compound	space group	method	remark	top optical phonon [cm-1]
Mo₂RhNi	P4/mmm, no. 123	PET-OMAD-S (machine-learned potential)	without LO-TO splitting	218